Computed values

Formula; Space group; Case; Method; Remark; Result
CCr2La2Si2; I4/mmm, No. 139; Sb(Si), doped with 25% antimony; rMS-RPBEl; -; density of states N(E) averaged over approximately E_F ± 0.4 eV 0.804 states/eV per atom
Ga5RuSc; P4/mmm, No. 123; Hf(Sc), on 1 of 4 sublattice sites; DFT (PBEsol); -; density of states N(E) averaged over approximately E_F ± 0.4 eV 0.358 states/eV per atom
ordered Hf0.75Zr0.25Se0.75Te1.25; P3m1, No. 156; Cl(Te) (site 1 of 5), on 1 of 20 sublattice sites; HSE06+D3(BJ); -; density of states N(E) averaged over approximately E_F ± 0.4 eV 0.195 states/eV per atom
IrLa6Te2; P31m, No. 157; Se(Te), on 1 of 6 sublattice sites; hybrid DFT (HSE06); -; density of states N(E) averaged over approximately E_F ± 0.4 eV 0.789 states/eV per atom
IrNi2; I4/mmm, No. 139; -; DFT (PBEsol); -; density of states N(E) averaged over approximately E_F ± 0.4 eV 1.678 states/eV per atom
TiRhCu2; I4/mmm; Hf substituting for Ti, 1 in 9; optB88-vdW; -; density of states N(E) averaged over approximately E_F ± 0.4 eV 0.411 states/eV per atom
InBi; P4/nmm; P substituting for Bi, 25% P; DFT (r2SCAN); doubtful: it relaxed to a cell whose proportions differ from the given one's by over 8%; density of states N(E) averaged over approximately E_F ± 0.4 eV 0.345 states/eV per atom
DyGa4Ti2; I4/mmm, No. 139; -; DFT (r2SCAN); -; "density of states N(E) averaged over approximately E_F ± 0.4 eV 0.816 states/eV per atom; spin polarisation of the electronic states near the Fermi level -37.87 %; largest local spin magnetic moment μ_spin 4.812 Bohr magnetons"
ordered Hf0.5Ti0.5VMo4; Pmm2, No. 25; -; OFR2; -; density of states N(E) averaged over approximately E_F ± 0.4 eV 0.960 states/eV per atom
Mg2Rh2Al; P4/mbm; Pb substituting for Mg, 1 in 12; r²SCAN+rVV10; -; density of states N(E) averaged over approximately E_F ± 0.4 eV 0.290 states/eV per atom
Hf4Zr3C7; R-3m; -; TM; -; density of states N(E) averaged over approximately E_F ± 0.4 eV 0.152 states/eV per atom
AlY4Zn3; R-3m, No. 166; Mg(Zn) (site 2 of 2), doped with 16.7% magnesium; DFT-LDA; -; density of states N(E) averaged over approximately E_F ± 0.4 eV 0.834 states/eV per atom
LaN2Rh2Sr; P-4m2, No. 115; neutral N(i), 24-atom host supercell; r²SCAN+D3(BJ)-ATM+SOC; -; density of states N(E) averaged over approximately E_F ± 0.4 eV 0.436 states/eV per atom
Ni4P2Yb; P42/mnm, No. 136; neutral Ni(P), 28-atom host supercell; hybrid DFT (HSE06); -; density of states N(E) averaged over approximately E_F ± 0.4 eV 0.524 states/eV per atom
Mg2Pd9Ta; P4/mmm, No. 123; Cd(Mg), on 1 of 8 sublattice sites; DFT (r2SCAN); -; density of states N(E) averaged over approximately E_F ± 0.4 eV 0.651 states/eV per atom
Mn2Ni5Si; Pbam; -; hybrid DFT (HSE06); -; "density of states N(E) averaged over approximately E_F ± 0.4 eV 0.211 states/eV per atom; spin polarisation of the electronic states near the Fermi level 6.52 %; largest local spin magnetic moment μ_spin 3.931 Bohr magnetons"
rock-salt cadmium monoxide; -; -; hybrid DFT (HSE06); -; density of states N(E) averaged over approximately E_F ± 0.4 eV 0.011 states/eV per atom
CrNb2Sb5Ti8; C2, No. 5; Sn(Sb) (next to 2 Nb and 8 Ti), on 1 of 10 sublattice sites; hybrid DFT (HSE06); -; density of states N(E) averaged over approximately E_F ± 0.4 eV 0.582 states/eV per atom
Zr5Mo; P-1; -; hybrid DFT (HSE06); -; density of states N(E) averaged over approximately E_F ± 0.4 eV 0.956 states/eV per atom
AsSi5Y8; I-4, No. 82; neutral V(Si) (site 1 of 2), 28-atom host supercell; DFT (r2SCAN); -; density of states N(E) averaged over approximately E_F ± 0.4 eV 0.696 states/eV per atom
SiC (carborundum); Imm2, No. 44; neutral V(Si) (site 3 of 3), 30-atom host supercell; AM05; -; density of states N(E) averaged over approximately E_F ± 0.4 eV 0.151 states/eV per atom
BCuPd3Sr; P6/mmm, No. 191; -; DFT (r2SCAN); -; density of states N(E) averaged over approximately E_F ± 0.4 eV 0.282 states/eV per atom
FeGe3V4; I4/mcm, No. 140; -; r²SCAN+rVV10; -; "density of states N(E) averaged over approximately E_F ± 0.4 eV 0.698 states/eV per atom; spin polarisation of the electronic states near the Fermi level -3.18 %; largest local spin magnetic moment μ_spin 2.721 Bohr magnetons"
HfNb6Ta; Amm2, No. 38; Mn(Ta), doped with 25% manganese; r²SCAN+rVV10; -; density of states N(E) averaged over approximately E_F ± 0.4 eV 1.254 states/eV per atom
La2NiPt3Si4; C222, No. 21; -; hybrid DFT (HSE06); -; density of states N(E) averaged over approximately E_F ± 0.4 eV 0.396 states/eV per atom
Y2HfZrN4; P2/m; neutral Y vacancy (site 1 of 2), 64-atom cell; hybrid DFT (HSE06); doubtful; density of states N(E) averaged over approximately E_F ± 0.4 eV 0.165 states/eV per atom
Rh12TaTi19; I4/mmm, No. 139; -; DFT-LDA; -; density of states N(E) averaged over approximately E_F ± 0.4 eV 0.892 states/eV per atom
Ag2Cu5Al5; P3m1; -; DFT-LDA; -; density of states N(E) averaged over approximately E_F ± 0.4 eV 0.326 states/eV per atom
YRhBi2; P4/nmm; -; hybrid DFT (HSE06); -; density of states N(E) averaged over approximately E_F ± 0.4 eV 0.529 states/eV per atom
Yb3Ag2HgGe3; Amm2; -; WC; -; density of states N(E) averaged over approximately E_F ± 0.4 eV 4.471 states/eV per atom
Fe5Ge3Mn; P-31m, No. 162; Ti(Mn) (8-fold site), on 1 of 4 sublattice sites; GAM; -; "density of states N(E) averaged over approximately E_F ± 0.4 eV 0.908 states/eV per atom; spin polarisation of the electronic states near the Fermi level -43.58 %; total spin magnetic moment of the cell 48.64 Bohr magnetons; largest local spin magnetic moment μ_spin 2.755 Bohr magnetons"
C2NTi6; P42/mnm, No. 136; -; DFT-LDA; -; density of states N(E) averaged over approximately E_F ± 0.4 eV 0.648 states/eV per atom